Calculated properties

We ran a hydrogen-like model (on r²SCAN's band mass) on interstitial Li in ZnGa2SiAs4 (I-42m) (remark: a hydrogen-like estimate) and found that its defect's donor level by DD-RSH-CAM, below the conduction-band bottom is 0.01 eV and its defect's deepest level by DD-RSH-CAM, from the nearer band edge is 0.01 eV. We ran the study of a defect in DD-RSH-CAM (with r²SCAN+rVV10's lattice and size correction) on a Sn(Cd) center in monoclinic SnCdAg2Te3S (Cm) and found that its defect's donor level by DD-RSH-CAM, below the conduction-band bottom is 0.67 eV and its defect's deepest level by DD-RSH-CAM, from the nearer band edge is 0.25 eV. When a F(i) center in 8H-silicon carbide is calculated with the study of a defect in DD-RSH-CAM (with r²SCAN's lattice and size correction), the defect's donor level by DD-RSH-CAM, below the conduction-band bottom is 1.79 eV, the defect's acceptor level by DD-RSH-CAM, above the valence-band top is 1.10 eV and the defect's deepest level by DD-RSH-CAM, from the nearer band edge is 1.10 eV. When an I(i) center in orthorhombic Ba2AsS3I (Pnma) is calculated with the study of a defect in DD-RSH-CAM (with r²SCAN+rVV10's lattice and size correction), the defect's donor level by DD-RSH-CAM, below the conduction-band bottom is 2.86 eV, the defect's acceptor level by DD-RSH-CAM, above the valence-band top is 1.75 eV and the defect's deepest level by DD-RSH-CAM, from the nearer band edge is 1.75 eV.